crystal	system	method	remark	result
interface of BaHf0.75Ti0.25O3 with KNbO3, strained to LaAl0.25Lu0.75O3 (001)	-	a dielectric-dependent hybrid + spin-orbit coupling	this method failed a lab check: barrier for electrons	conduction-band offset (KNbO3 minus BaHf0.75Ti0.25O3) -1.190 eV
GdAlO3(100)/SiO2(110) [I-42d] interface	-	r2SCAN+rVV10	-	shortest nearest-neighbour distance across the interface 1.62 Å; interface dipole potential -3.30 eV
silicon in platinum at 450 K	-	r2SCAN	-	grain boundary segregation energy for the lowest-energy site -1.515 eV; solute relaxation volume -2.887 Å^3
TaS2(0001)/CuAl(001) interface	-	r2SCAN+rVV10	-	work per unit area to separate the interface into two free surfaces 1.63 J/m²; shortest nearest-neighbour distance across the interface 2.27 Å; Φ(TaS2) − Φ(CuAl) 2.06 eV
α-W(100)/rhombohedral GeTe(11-20) interface	-	r2SCAN+rVV10	-	shortest nearest-neighbour distance across the interface 2.50 Å; interface dipole potential -0.10 eV
Ni(110)/RbDyO2(10-14) interface	-	r2SCAN+rVV10	-	shortest nearest-neighbour distance across the interface 1.96 Å; interface dipole potential 2.83 eV
CdGeAs2(100)/Mg3NF3(100) interface	-	r2SCAN+rVV10	-	work per unit area to separate the interface into two free surfaces 0.88 J/m²; shortest nearest-neighbour distance across the interface 1.93 Å; interface dipole potential 1.55 eV
GaN(000-1) covered by Er5Si3	-	r2SCAN with HSE06 band edges	this method failed its lab check; 4f levels left out	barrier height ΦBn 0.55 eV; barrier height ΦBp 2.60 eV
CoSi2(111)–single-layer PbI2 interface	-	r2SCAN+rVV10 with HSE06 band edges	this method failed a lab check: a barrier's change between two contacts, against spectra	barrier height ΦBp 1.875 eV
Al(001)/GaAs(001) interface with As termination and Sn on the Ga site	1.56×10¹⁴ per cm²	HSE06	an idealized interface; the same calculation in r2SCAN failed its lab check on Si and Ge	ΔΦBn (doped − undoped) -0.54 eV
As(0001)–single-layer PtSe2 interface	-	r2SCAN+rVV10	-	unrelaxed work of separation W_sep 0.346 J/m²; vertical separation dz at the interface 2.824 Å; contact work function 4.292 eV; change in E_vac after adding the 2D layer 0.224 eV
Pd5B2(201)/Zr3GeO8(103) interface	-	r2SCAN+rVV10	-	shortest nearest-neighbour distance across the interface 1.33 Å; interface dipole potential -0.01 eV
GaN(0001) covered by YGa2	-	r2SCAN	-	areal energy density of the interface 1.25 J/m²
Pt on 4H-SiC(0001)	-	r2SCAN	-	areal energy density of the interface -2.17 J/m²
interface of In0.9375Al0.0625P with InAs0.3125P0.6875, strained to InP (001)	-	HSE06 + spin-orbit coupling	-	conduction-band offset (InAs0.3125P0.6875 minus In0.9375Al0.0625P) -0.232 eV; valence-band offset (In0.9375Al0.0625P minus InAs0.3125P0.6875) -0.232 eV; calculated bandgap of In0.9375Al0.0625P 1.483 eV; calculated bandgap of InAs0.3125P0.6875 1.020 eV
InN(11-20)/tetragonal BaTiO3(110) heterojunction	-	r2SCAN+rVV10 with HSE06 band edges	this method missed its lab check	valence-band offset (InN minus BaTiO3) 1.60 eV; conduction-band offset (InN minus BaTiO3) -1.00 eV